[PBEsol ΔSCF on r2SCAN+rVV10 geometries] bare (0001) surface of α-Al2O3, surface Al atom (bonded to 3 O, and to Cl of the adsorbate; 0.2 Å above the adsorbate-free surface's top heavy atom; one of 2 alike) beside intact adsorbed Si2Cl6, at a coverage of 0.73/nm² (remark: its lab check passed, but had no case like this; its calibration, in a metal, may not carry over; at best metastable, as a reacted form is lower): Al 2p3/2 core-level binding energy (CLBE, from the surface's pre-adsorption vacuum level, aligned to one measured peak) = 78.68 eV